First-principles data

Q: What does HSE06 give for a vacant In site in AgIn₂PSe₂ in I-4m2 (remark: further charges may be stable)?
A: The (+1/−1) charge transition level above the VBM is 0.63 eV, the (+1/−1) charge transition level below the CBM is 0.23 eV, the (−1/−2) charge transition level above the VBM is 0.81 eV and the (−1/−2) charge transition level below the CBM is 0.04 eV.

Q: What does r2SCAN with HSE06 band edges give for a Li dopant on a Ca site in nordenskiöldine (CaSn(BO₃)₂) (remark: further charges may be stable)?
A: The (0/−1) charge transition level above the VBM is 1.54 eV and the (0/−1) charge transition level below the CBM is 4.34 eV.

Task: estimate the DD-RSH-CAM result for a Zr dopant on an Y site in SrY₂S₄ in Pnma (site 4c at 0.08 0.25 0.9) (remark: further charges may be stable).
Answer: (+1/0) charge transition level above the VBM 2.79 eV and (+1/0) charge transition level below the CBM 0.48 eV

Q: What does DD-RSH-CAM give for a Li dopant on a Mg site in geikielite (MgTiO₃)?
A: The (+1/0) charge transition level above the VBM is 1.63 eV, the (+1/0) charge transition level below the CBM is 5.15 eV, the (0/−1) charge transition level above the VBM is 1.95 eV and the (0/−1) charge transition level below the CBM is 4.82 eV.

Q: What does HSE06 give for a vacant S site in Mg₆SeS₅ in C2/m (site 4g at 0 0.33 0) (remark: further charges may be stable)?
A: The (+2/+1) charge transition level above the VBM is 2.25 eV, the (+2/+1) charge transition level below the CBM is 1.29 eV, the (+1/0) charge transition level above the VBM is 2.51 eV and the (+1/0) charge transition level below the CBM is 1.03 eV.

Task: estimate the r2SCAN+rVV10 with HSE06 band edges result for an Al dopant on a Mg site in ordered Mg₀.₈Zn₀.₂Se in R3m (site 3a at 0 0 0.4).
Answer: (+1/0) charge transition level above the VBM 2.99 eV and (+1/0) charge transition level below the CBM 0.05 eV

Task: estimate the DD-RSH-CAM result for the Rb self-interstitial in Rb₂PdF₆ in Fm-3m (remark: further charges may be stable).
Answer: (+1/0) charge transition level above the VBM 6.27 eV and (+1/0) charge transition level below the CBM 2.90 eV

Q: What does DD-RSH-CAM give for a vacant S site in CsDyS₄ in P4/nbm (remark: 4f levels left out)?
A: The (0/−2) charge transition level above the VBM is 2.02 eV and the (0/−2) charge transition level below the CBM is 0.52 eV.